First-principles data

Within MACE-MPA-0+D3(BJ) (machine-learned potential), monoclinic ordered W$_{0.5}$Mo$_{0.5}$S$_{1.75}$Se$_{0.25}$ (Cm) (uniaxially strained by -0.5% along [001]) is found to have an energy difference ΔE with respect to the unstrained lattice of 0.363 meV per atom and an axial stress under uniaxial loading (tensile positive) of -1.243 GPa. Within PET-MAD-S 1.6 (machine-learned potential), Ta4Nb4SiCN4 (C222) (-1.5% biaxial strain in the (001) plane) is found to have an energy difference ΔE with respect to the unstrained lattice of 7.081 meV per atom and a direction-averaged in-plane stress σ$_{ip}$ (positive for tension) of -6.081 GPa. orthorhombic TaBiPb$_{2}$O$_{6}$ (Amm2) ((001) biaxial strain, ε = -1.5%) was studied in PET-OMat-S (machine-learned potential), where its energy difference ΔE with respect to the unstrained lattice equals 2.631 meV per atom and its direction-averaged in-plane stress σ$_{ip}$ (positive for tension) equals -1.601 GPa. monoclinic ordered Ge$_{1.5}$Si$_{1.5}$N$_{4}$ (Pm) (-3% equibiaxial strain in (001), other strain components zero) was studied in PBEsol, where its energy difference ΔE with respect to the unstrained lattice equals 32.32 meV per atom and its direction-averaged in-plane stress σ$_{ip}$ (positive for tension) equals -15.60 GPa. Within SevenNet-0 (machine-learned potential), tetragonal ReWO$_{6}$ (P4/mmm) ((001) biaxial strain, ε = -0.75%) is found to have an energy difference ΔE with respect to the unstrained lattice of 3.208 meV per atom and a direction-averaged in-plane stress σ$_{ip}$ (positive for tension) of -4.978 GPa. triclinic silica (P1) ((001) biaxial strain, ε = -2%) was studied in PET-MAD-S 1.6 (machine-learned potential), where its energy difference ΔE with respect to the unstrained lattice equals 3.640 meV per atom and its direction-averaged in-plane stress σ$_{ip}$ (positive for tension) equals -1.591 GPa. Within MACE-MPA-0+D3(BJ) (machine-learned potential), LuGa2AlS6 (R3) (+4.5% biaxial strain in the (0001) plane) is found to have an energy difference ΔE with respect to the unstrained lattice of 38.70 meV per atom and a direction-averaged in-plane stress σ$_{ip}$ (positive for tension) of 6.857 GPa. Within PBEsol, PtNiGe2 (Pmn21) (+2% uniaxial strain along [001]) (remark: doubtful: it includes the strain energy of another functional's geometry) is found to have an energy difference ΔE with respect to the unstrained lattice of 6.253 meV per atom. monoclinic ordered Sn$_{0.5}$Si$_{0.5}$SSe (C2) ((001) biaxial strain, ε = +3%) was studied in CHGNet 0.3.0 (machine-learned potential), where its energy difference ΔE with respect to the unstrained lattice equals 2.716 meV per atom and its direction-averaged in-plane stress σ$_{ip}$ (positive for tension) equals 0.492 GPa. Within PET-MAD-S 1.6+D3(BJ) (machine-learned potential), orthorhombic PbSi$_{2}$C$_{3}$ (Imm2) (uniaxially strained by +2.4% along [010]) is found to have an energy difference ΔE with respect to the unstrained lattice of 7.455 meV per atom and an axial stress under uniaxial loading (tensile positive) of 7.865 GPa. monoclinic NiCoSi$_{4}$ (C2/m) ((001) biaxial strain, ε = -0.75%) was studied in SevenNet-l3i5 (machine-learned potential), where its energy difference ΔE with respect to the unstrained lattice equals 0.668 meV per atom and its direction-averaged in-plane stress σ$_{ip}$ (positive for tension) equals -1.082 GPa. hexagonal ordered Cr$_{2}$Ga$_{0.5}$Al$_{0.5}$C (P$\bar{6}$m2) ((0001) biaxial strain, ε = +1%) was studied in PET-MAD-S 1.6 (machine-learned potential), where its energy difference ΔE with respect to the unstrained lattice equals 2.625 meV per atom and its direction-averaged in-plane stress σ$_{ip}$ (positive for tension) equals 3.545 GPa. Within PBE+D3(BJ), NaH (Fm-3m) (+2.4% uniaxial strain along [001], other dimensions held) is found to have an energy difference ΔE with respect to the unstrained lattice of 1.145 meV per atom and an axial stress under uniaxial loading (tensile positive) of 1.168 GPa. hexagonal SnCs$_{4}$PI$_{3}$ (P$\bar{6}$m2) (uniaxially strained by +1% along [0001]) was studied in SevenNet-l3i5+D3(BJ) (machine-learned potential), where its energy difference ΔE with respect to the unstrained lattice equals 0.451 meV per atom and its axial stress under uniaxial loading (tensile positive) equals 0.264 GPa. orthorhombic Sn$_{2}$Cu$_{3}$Ag$_{3}$ (Pmm2) ((001) biaxial strain, ε = +1.5%) was studied in PBEsol (remark: doubtful), where its energy difference ΔE with respect to the unstrained lattice equals 2.081 meV per atom. Within PBEsol, rock-salt indium nitride ((001) biaxial strain, ε = +0.8%) is found to have an energy difference ΔE with respect to the unstrained lattice of 1.270 meV per atom and a direction-averaged in-plane stress σ$_{ip}$ (positive for tension) of 2.202 GPa.